Simulation summary

* HP1-silicon disulfide: GW (G₀W₀@r²SCAN) theoretical minimum direct energy gap 5.263 eV